Computed values

When a Pm(0001)/SrO(100) Schottky contact is calculated with r2SCAN+rVV10 with HSE06 band edges (remark: this method failed a lab check: a barrier's change between two metals on one substrate; 4f levels left out), the electron barrier is 0.257 eV and the hole barrier is 4.52 eV.
When a K2Te(111)/Ta3N5(110) stack is calculated with r2SCAN+rVV10, the work of separation is 0.529 J/m², the shortest distance across is 2.77 Å and the interface dipole is -2.06 eV.
We ran r2SCAN+rVV10 with HSE06 band edges on Fm-3m CaF2(111) on R-3m KLuS2(0001) and found that its valence offset (film less substrate) is -6.75 eV and its conduction offset (film less substrate) is -0.542 eV.
We ran r2SCAN+rVV10 with HSE06 band edges on an InAs(111)A/MgBe2N2(0001) junction and found that its valence offset (film less substrate) is 1.44 eV and its conduction offset (film less substrate) is -3.70 eV.
We ran r2SCAN+rVV10 with HSE06 band edges on a Rh2P(100)/cubic CdSe(100) Schottky contact (remark: this method failed a lab check: a barrier's change between two metals on one substrate) and found that its electron barrier is -0.334 eV and its hole barrier is 1.72 eV.
When orthorhombic Co1 Ni1 (space group Pbcm, orthorhombic) is calculated with r2SCAN meta-GGA, the volume is 10.6 Å³/atom.
We ran HSE06 + spin-orbit coupling on the In0.375Ga0.625As0.875Sb0.125/Al0.375Ga0.625As0.3125Sb0.6875 heterojunction on a (001) InP substrate and found that its electron barrier from the first layer into the second is 0.924 eV, its hole barrier from the first layer into the second is -0.262 eV, its computed first layer's gap is 0.502 eV and its computed second layer's gap is 1.16 eV.
We ran r2SCAN+rVV10 on Ta6CN2 (space group Pbcn) and found that its volume is 13.3 Å³/atom.